Computed values

Task: estimate the GGA-PBEsol result for SrSi2-type barium disilicide (+2.4% (001) biaxial strain, out-of-plane dimension fixed).
Answer: lowest optical phonon frequency at Γ (imaginary shown as negative) 51.35 cm⁻¹

Q: What does GGA-PBEsol give for ilmenite-type nickel titanate (uniaxial strain ε = -1% along [0001]) (remark: not the ground state)?
A: The largest local magnetic moment (spin contribution) is 1.503 μB, the ΔE vs. the undeformed cell is 0.632 meV per atom and the σ (uniaxial, tension positive) is -2.062 GPa.
In the lab, unstrained NiTiO3 (trigonal, R-3) shows an ordered moment of 2.2 μB (for Ni, 4.2 K).

Q: What does GGA-PBEsol give for BaCa₃Pd [#221] (remark: doubtful)?
A: The density of states N(E) averaged over approximately EF ± 0.2 eV is 0.910 states/eV per atom.

Q: What does mBEEF give for Y₂In [#194] (uniaxial strain ε = -1.2% along [11̄00])?
A: The density of states N(E) averaged over approximately EF ± 0.2 eV is 1.315 states/eV per atom.

Q: What does MS1 give for Mg₄SnGeO₈ [#216]?
A: The formation energy per atom is -2.4 eV per atom.

Q: What does HSE06 hybrid DFT give for Ga4SnSb2Te [I-42m]?
A: The calculated band gap is 0.7 eV.

Q: What does GGA-PBEsol give for AlN [F-43m] (-1.5% uniaxial strain along [111], other dimensions held)?
A: The ΔE vs. the undeformed cell is 3.344 meV per atom and the σ (uniaxial, tension positive) is -6.746 GPa.

Task: estimate the DSH result for CaZnBiH [#156].
Answer: calculated band gap 1.2 eV

Q: What does GGA-PBEsol give for BaSrGa4 [P6/mmm]?
A: The ρλ product along [001] is 58.04 10⁻¹⁶ Ω m².

Q: What does r2SCAN meta-GGA give for strontium scandate [#40] (+0.5% biaxial strain parallel to (010))?
A: The volume per atom is 17 Å3/atom.

Task: estimate the r2SCAN meta-GGA result for W₂VB₄ [#71].
Answer: mass density 11.81 g/cm3, average nearest-neighbor distance 1.989 angstrom, lattice parameter along the a axis 3.045 angstrom, b lattice parameter 3.111 angstrom, c-axis lattice parameter 13.71 angstrom and average of the 7 shortest interatomic distances from the W site 2.329 angstrom

Q: What does PET-MAD-S 1.6 (machine-learned potential) give for ordered PbSe₀.₅Te₀.₅ [#25] (uniaxial strain ε = +2.4% along [010]) (remark: without LO-TO splitting)?
A: The top zone-centre optical mode is 89 cm⁻¹.